First-principles data

| Crystal | Symmetry | Case | Method | Remark | Result | lab value |
|---|---|---|---|---|---|---|
| Sn2GeSi2 | P1 | As substituting for Si (site 2 of 4), 1 in 12 | r²SCAN | - | unit-cell parameter a 4.216 Å; lattice constant b 5.964 Å; c 11.10 Å; average distance from the dopant site to its 4 nearest neighbors 2.569 Å; atomic volume change ΔΩ/Ω_0 1.375 % | - |
| ZrTeSe4 | C2/m | - | HSE06+D3 | - | computed electronic band gap 1.04 eV | - |
| CrGaSe3 | P21/m, monoclinic | 2D form, number of layers: 1 | rVV10 | - | conduction-band effective mass 0.36 m_0 | - |
| IrMgP | P21/c, monoclinic | iron at the iridium position, 1/8 substitution | r²SCAN+rVV10 | - | D(E) averaged from about 0.4 eV below to about 0.4 eV above E_F 0.275 states/eV per atom | - |
| TiPt7 | I4/mmm | - | MACE-MPA-0 (machine-learned potential) | without LO-TO splitting | highest-frequency Γ mode without LO–TO splitting 211 cm⁻¹ | - |
| ordered In0.5Ga0.5As | Cmmm, orthorhombic | - | HSE06 | - | computed electronic band gap 0.68 eV | In0.5Ga0.5As (alloy, F-43m): band gap = 0.72 eV (polycrystal, 300 K, direct, n = 5e16 to 2.5e18 cm-3, photoconductivity) |
| TiCo2Al3 | P4/mmm | (110) surface, 7.9 Å film | HSE06 | doubtful: it includes the strain energy of another functional's geometry | surface energy γ 1.62 J m⁻² | - |
| Rb2PtH4 | P42/mnm | neutral Pt vacancy, 56-atom cell, from the pure elements | MACE-MPA-0 (machine-learned potential) | - | defect formation enthalpy ΔH_f 3.15 eV | - |
| MoV3 | Cmcm, orthorhombic | - | GGA-PBEsol | - | D(E) averaged from about 0.2 eV below to about 0.2 eV above E_F 1.307 states/eV per atom | - |
| GeNTi2 | R-3m, rhombohedral | - | r²SCAN+SOC | - | D(E) averaged from about 0.4 eV below to about 0.4 eV above E_F 0.649 states/eV per atom | - |
| FeIr4ZnGa2 | P4/mmm | neutral Fe-on-Ir antisite, 32-atom cell, from the pure elements | SevenNet-l3i5 (machine-learned potential) | doubtful: it relaxed to a cell whose proportions differ from the given one's by over 8% | defect formation enthalpy ΔH_f 0.59 eV | - |
| ScZn4Zr5 | P4/mmm, tetragonal | (1 1 0)-oriented surface, 6.9 Å thick | HSE06 | - | computed electronic band gap 0.00 eV | - |
| AlNb2Ta | P4/mmm, tetragonal | (1 1 0)-oriented surface, 11.9 Å thick | LDA | doubtful: it includes the strain energy of another functional's geometry | surface energy γ 2.41 J m⁻² | - |
| Al3Ga2NP4 | Imm2 | - | r²SCAN | - | volumetric mass density 3.288 g cm⁻³; mean nearest-neighbour distance 2.204 Å; unit-cell parameter a 3.697 Å; lattice constant b 18.79 Å; c 5.211 Å; mean nearest-neighbour distance of Ga 2.010 Å | - |
| Mg8Zn2S8TeSe | Cm | - | GW (G₀W₀@PBEsol) | - | computed electronic band gap 2.78 eV | - |
| Cl2OOs | Immm, orthorhombic | - | rVV10 | - | computed electronic band gap 0.00 eV | - |